DFT results

* 4H-SiC(0001), with one OH on each top Si atom, reaction O-H* + ZnEt2 → O-ZnEt* + C2H6 (first ligand exchange), 0.98 nm² supercell: RPBE//r²SCAN+rVV10 (remark: not checked against measurements; on the hexagonally stacked one of this polytype's two terraces) adsorption energy before reaction (negative if bound) 0.36 eV, reaction energy (from the separated reactants to the separated products) -1.02 eV, reaction energy (from the separated reactants to the adsorbed products, before desorption) -0.81 eV, desorption energy of the gaseous product -0.21 eV
* pristine In0.5Ga0.5As(110), etch step CHF3(g) → CHF2 (on 1 As) + F (on 1 Ga) (CHF3 breaking its C-F bond), 1.46 nm² surface cell: r²SCAN+rVV10 (remark: not checked against measurements; the alloy is an ordered stand-in) adsorption energy before reaction (negative if bound) -0.31 eV, reaction energy (from the separated reactants to the product) -0.72 eV
* alpha-cristobalite SiO2 (101) surface, single silanol coverage 4.9 /nm², reaction O-AlEt2* + OH → O-AlEt(OH)* + Et (ligand's substitution by a radical; following O-H* + AlEt3 → O-AlEt2* + C2H6; the grafted Al is bonded to one O and one OH of the surface), 1.63 nm² surface cell: ωB97M-V//r²SCAN+rVV10 (remark: not checked against measurements; the surface has already gained unpaired spins) adsorption energy before reaction (negative if bound) -2.44 eV
* Ge(100)-(2×1) fully covered by OH–Ge–Ge–H dimers, all oriented the same way within the row, etch step (*Ge)2(*GeH)Ge(OH) + HF(g) → (*Ge)2(*GeH)GeF + H2O(g) (HF replacing OH), reacting Ge with initial Ge–O 1.80 Å and Ge–Ge 2.44, 2.45, 2.52 Å, 1.80 Å bond cleaved, 1.28 nm² supercell: HSE06-D3(BJ)//r²SCAN+rVV10 with a ωB97M-V cluster correction (remark: not checked against measurements) adsorption energy before reaction (negative if bound) -0.72 eV, reaction energy (from the separated reactants to the separated products) -0.25 eV, reaction energy (from the separated reactants to the adsorbed products, before desorption) -0.79 eV, desorption energy of the gaseous product 0.54 eV
* hydroxylated α-Al2O3(0001), with 15.3 bridging OH per nm², reaction O-H* + Ge(NMe2)4 → O-Ge(NMe2)3* + HNMe2 (first ligand exchange), 1.37 nm² cell: r²SCAN+rVV10 (remark: not checked against measurements) adsorption energy before reaction (negative if bound) -1.07 eV, reaction energy (from the separated reactants to the separated products) -0.68 eV, reaction energy (from the separated reactants to the separated products, at the best site found) -0.77 eV, reaction energy (from the separated reactants to the adsorbed products, before desorption) -1.19 eV, desorption energy of the gaseous product 0.51 eV
* H-covered GaN(0001)-2×2 with N adatoms, reaction Zn(C2H5)2(g) + H* → ZnC2H5* + C2H6(g) (exchange with a surface group; the molecule's C atom bonds to the surface group's H atom, and the rest of the molecule stays on the surface) at a surface N adatom, 1.05 nm² cell: HSE06-D3(BJ)//r²SCAN+rVV10 (remark: not checked against measurements) adsorption energy before reaction (negative if bound) -0.82 eV, reaction energy (from the separated reactants to the separated products) -0.98 eV, reaction energy (from the separated reactants to the adsorbed products, before desorption) -1.33 eV, desorption energy of the gaseous product 0.35 eV
* amorphous Si3N4 terminated with 4.3 F atoms and 4.3 NH groups per nm², etch step (*N)3SiF + Cl(g) → (*N)2SiClF + *N• (Cl• breaking the Si-N back bond, from the Si side), one Si whose initial neighbour distances are F 1.58, N 1.73, N 1.77, N 1.80 Å, with the 1.80 Å bond the one that breaks, in a 1.16 nm² cell: RPBE//r²SCAN+rVV10 (remark: not checked against measurements; one patch of a glass that a learned potential made; one site of one small amorphous model; the surface is metastable, as it has a lower form; without the halogen atom's spin-orbit coupling) adsorption energy before reaction (negative if bound) -0.10 eV
* H/InN(000-1), reaction In(CH3)3(g) + H* → In(CH3)2* + CH4(g) (exchange with a surface group; the molecule's C atom bonds to the surface group's H atom, and the rest of the molecule stays on the surface) at a surface N atom, H adatoms at 0.75 per surface atom, 1.30 nm² cell: RPBE//r²SCAN+rVV10 (remark: not checked against measurements) adsorption energy before reaction (negative if bound) -0.50 eV, reaction energy (from the separated reactants to the separated products) -0.43 eV, reaction energy (from the separated reactants to the adsorbed products, before desorption) -0.06 eV
* H-passivated Si(111), reaction SnCl2(g) + H* → SnHCl2* (insertion in a surface bond) at a surface Si atom, 1.15 nm² supercell: RPBE//r²SCAN+rVV10 (remark: not checked against measurements) adsorption energy before reaction (negative if bound) 0.06 eV, reaction energy (from the separated reactants to the product) 0.39 eV
* bare GaAs(111)B-(2×2), reaction CBr4(g) → CBr3* + Br* (dissociative adsorption) at two atoms of one trimer (bare As and bare As), 1.66 nm² surface cell: r²SCAN+rVV10 (remark: not checked against measurements) adsorption energy before reaction (negative if bound) -0.55 eV, reaction energy (from the separated reactants to the product) -0.92 eV
* bare β-Ga2O3(010) slab, etch step *Ga + *OH + HCl(g) → *Ga-Cl + H2O(g) (HCl turning OH into H2O; once the site has reacted with 1 HCl), 1.37 nm² surface cell: RPBE//r²SCAN+rVV10 (remark: not checked against measurements; the surface is metastable, as it has a lower form) adsorption energy before reaction (negative if bound) 0.05 eV, reaction energy (from the separated reactants to the separated products) 0.11 eV, reaction energy (from the separated reactants to the adsorbed products, before desorption) -0.60 eV
* bare rutile GeO2(110), etch step F2(g) → F (on 1 Ge) + F (on 1 O) (F2 breaking its F-F bond), 1.07 nm² cell: HSE06-D3(BJ)//r²SCAN+rVV10 (remark: not checked against measurements; sensitive to the slab's thickness) adsorption energy before reaction (negative if bound) -0.12 eV, reaction energy (from the separated reactants to the product) -2.33 eV
* Si0.5Ge0.5 (100) (2x1, H termination, 1 H/dimer atom), reaction Si-H* + Ti(NMe2)4 → Si-Ti(NMe2)3* + HNMe2 (ligand exchange on a hydrogen-ended surface), 1.22 nm² surface cell: rev-vdW-DF2//r²SCAN+rVV10 (remark: not checked against measurements; one random arrangement of the alloy) adsorption energy before reaction (negative if bound) -0.58 eV, reaction energy (from the separated reactants to the separated products) -0.10 eV, reaction energy (from the separated reactants to the adsorbed products, before desorption) -0.18 eV, desorption energy of the gaseous product 0.08 eV
* (110) face of GaP, otherwise bare, reaction PH3(g) + CH3* → PH2* + CH4(g) (exchange with a surface group; the molecule's H atom bonds to the surface group's C atom, and the rest of the molecule stays on the surface) at a surface Ga atom, a neighbouring P is H-terminated, 1.25 nm² supercell: rev-vdW-DF2//r²SCAN+rVV10 (remark: not checked against measurements) adsorption energy before reaction (negative if bound) -0.82 eV, reaction energy (from the separated reactants to the separated products) -0.69 eV, reaction energy (from the separated reactants to the adsorbed products, before desorption) -0.89 eV, desorption energy of the gaseous product 0.20 eV
* otherwise H-passivated C(110) diamond surface, reaction H(g) + NH2* → NH* + H2(g) (abstraction by a radical) at a surface C atom, with an H-terminated C neighbour, 1.07 nm² supercell: RPBE//r²SCAN+rVV10 (remark: not checked against measurements) adsorption energy before reaction (negative if bound) -0.02 eV, reaction energy (from the separated reactants to the separated products) -0.63 eV, reaction energy (from the separated reactants to the adsorbed products, before desorption) -0.60 eV, desorption energy of the gaseous product -0.02 eV
* AlN(10-10) clean surface, reaction N2H4 → NHNH2* + H* (dissociative adsorption), 0.93 nm² surface cell: ωB97M-V//r²SCAN+rVV10 (remark: not checked against measurements) adsorption energy before reaction (negative if bound) -2.57 eV, reaction energy (from the separated reactants to the product) -3.29 eV, reaction energy (from the separated reactants to the product, at the best site found) -3.68 eV